The band of the rock of CH3 bonded to Si (the highest in wavenumber of 3 such; 3 modes per cell) at the reacting site after the step O-H* + SiMe3(NMe2) → O-SiMe3* + HNMe2 on α-cristobalite SiO2(101) with 2.4 trimethylsilyl-capped oxygen atoms and 2.4 OH groups per nm² (simulation cell of 1.6 nm²) was studied in r2SCAN+rVV10 (remark: not checked against measurements; one of several forms of this termination; the product may have lower forms), where its integrated IR absorption intensity per cell, polarised along the surface normal equals 32 km/mol.

Within r2SCAN+rVV10, the band of the bend of OH bonded to Si (mixed with the antisymmetric Si-N stretch of NH bonded to two Si; Si-O stretch of OH bonded to Si; the higher in wavenumber of 2 such; one mode per cell) at the reacting site after the step O-H* + HfCl4 → O-HfCl3* + HCl on OH/NH-terminated β-Si3N4(0001) (6.0 OH nm⁻², 6.0 NH nm⁻²) (simulation cell of 1.5 nm²) (remark: not checked against measurements; the product may have lower forms) is found to have an integrated IR absorption intensity per cell, polarised along the surface normal of 1.7 km/mol.

The band of the bend of CH bonded to two C (mixed with the C-O stretch of O bonded to C and Ir; the higher in wavenumber of 2 such; 2 modes per cell) at the reacting site after the step Si-H* + Ir(acac)3 → Si-Ir(acac)2* + Hacac on (2×1)-reconstructed Si(100) surface with each dimer atom capped by a single H (simulation cell of 1.2 nm²) was studied in PBEsol (remark: not checked against measurements; the product may have lower forms), where its integrated IR absorption intensity per cell, polarised along the surface normal equals 0.1 km/mol.

Within PBEsol, the band of the Hf-F stretch of F bonded to Hf and Mo (mixed with the Hf-F stretch of F bonded to two Hf; the 3rd highest in wavenumber of 3 such; one mode per cell) at the reacting site after the step MoF6 → MoF5* + F* on clean (-111) facet of m-HfO2 (simulation cell of 1.3 nm²) (remark: not checked against measurements; other bonds also changed, which the equation doesn't show; the product may have lower forms; less sure, as it couples to atoms that were held) is found to have an integrated IR absorption intensity per cell, polarised along the surface normal of 14 km/mol.

Within r2SCAN+rVV10, the band of the rock of CH3 bonded to N (mixed with the N-C stretch of CH2 bonded to N and Ru; the higher in wavenumber of 2 such; one mode per cell) at the reacting site after the step NMe2* → MeN=CH2* + H* (earlier: NMe2 is adsorbed alone) on bare Ru(0001) surface (simulation cell of 1.0 nm²) (remark: not checked against measurements; the product may have lower forms) is found to have an integrated IR absorption intensity per cell, polarised along the surface normal of 0.0 km/mol.

Within PBEsol, the band of the bend of OH bonded to Ga (the higher in wavenumber of 2 such; one mode per cell) at the reacting site before the step O-H* + AlMe3 → O-AlMe2* + CH4 on amorphous InGaZnO4 with 6.9 OH per nm² (1.2 nm² cell) (remark: not checked against measurements; one small patch, and a learned potential made the glass; rough, from few k-points) is found to have an infrared band strength per cell, summed over the two in-plane axes of 92 km/mol.